tetragonal CaO<sub>3</sub>Ti, electron carriers by r²SCAN + spin-orbit coupling => S at carrier concentration 1e+18 cm⁻³ and T = 900 K -776 μV/K, S at carrier concentration 1e+19 cm⁻³ and T = 900 K -578 μV/K, S at carrier concentration 1e+20 cm⁻³ and T = 900 K -380 μV/K, S at carrier concentration 1e+21 cm⁻³ and T = 900 K -187 μV/K
CdHg<sub>2</sub>Se<sub>2</sub>Te in Cmc2<sub>1</sub>, holes in the valence band by r²SCAN + spin-orbit coupling (remark: The undoped crystal's own electrons and holes change the coefficient by 10 μV/K or more up to 10¹⁹ per cm³ at 300 K, up to 10²⁰ at 600 K and up to 10²⁰ at 900 K, and the second set's often at heavier doping and lower temperature too. Those values, of which some even have their sign reversed, hang on the gap, and on giving electrons and holes the same relaxation time. r2SCAN usually makes a gap too narrow. HSE06 gives these bands a gap of 0.29 eV) => S at carrier concentration 1e+18 cm⁻³ and T = 900 K -76 μV/K, S at carrier concentration 1e+19 cm⁻³ and T = 900 K -32 μV/K, S at carrier concentration 1e+20 cm⁻³ and T = 900 K 196 μV/K, S at carrier concentration 1e+21 cm⁻³ and T = 900 K 104 μV/K
CuSSe<sub>2</sub>SrY in Cmcm, electron carriers by r²SCAN + spin-orbit coupling => S at carrier concentration 1e+18 cm⁻³ and T = 900 K -576 μV/K, S at carrier concentration 1e+19 cm⁻³ and T = 900 K -379 μV/K, S at carrier concentration 1e+20 cm⁻³ and T = 900 K -192 μV/K, S at carrier concentration 1e+21 cm⁻³ and T = 900 K -63 μV/K
CaGaLaO<sub>4</sub> in Pnma, holes in the valence band by r²SCAN + spin-orbit coupling (remark: The holes are so heavy that they may hop rather than move in bands, which the calculation assumes) => S at carrier concentration 1e+18 cm⁻³ and T = 900 K 836 μV/K, S at carrier concentration 1e+19 cm⁻³ and T = 900 K 637 μV/K, S at carrier concentration 1e+20 cm⁻³ and T = 900 K 439 μV/K, S at carrier concentration 1e+21 cm⁻³ and T = 900 K 241 μV/K
Mg5Pd10Si16 in F-43m, holes by r²SCAN + spin-orbit coupling (remark: The undoped crystal's own electrons and holes change the coefficient by 10 μV/K or more up to 10²¹ per cm³ at 300 K, up to 10²¹ at 600 K and up to 10²¹ at 900 K, and the second set's often at heavier doping and lower temperature too. Those values, of which some even have their sign reversed, hang on the overlap, and on giving electrons and holes the same relaxation time. HSE06 gives these bands no gap) => S at carrier concentration 1e+18 cm⁻³ and T = 900 K -44 μV/K, S at carrier concentration 1e+19 cm⁻³ and T = 900 K -44 μV/K, S at carrier concentration 1e+20 cm⁻³ and T = 900 K -43 μV/K, S at carrier concentration 1e+21 cm⁻³ and T = 900 K -26 μV/K
gamma-NOTa, holes in the valence band by HSE06 + spin-orbit coupling => S at carrier concentration 1e+18 cm⁻³ and T = 900 K 801 μV/K, S at carrier concentration 1e+19 cm⁻³ and T = 900 K 602 μV/K, S at carrier concentration 1e+20 cm⁻³ and T = 900 K 404 μV/K, S at carrier concentration 1e+21 cm⁻³ and T = 900 K 204 μV/K
stillwellite-type BBaO<sub>5</sub>P, electron carriers by HSE06 + spin-orbit coupling => S at carrier concentration 1e+18 cm⁻³ and T = 900 K -543 μV/K, S at carrier concentration 1e+19 cm⁻³ and T = 900 K -346 μV/K, S at carrier concentration 1e+20 cm⁻³ and T = 900 K -162 μV/K
Bi<sub>2</sub>O<sub>9</sub>S<sub>2</sub> in P-1, electron carriers by HSE06 => S at carrier concentration 1e+18 cm⁻³ and T = 900 K -656 μV/K, S at carrier concentration 1e+19 cm⁻³ and T = 900 K -458 μV/K, S at carrier concentration 1e+20 cm⁻³ and T = 900 K -258 μV/K, S at carrier concentration 1e+21 cm⁻³ and T = 900 K -52 μV/K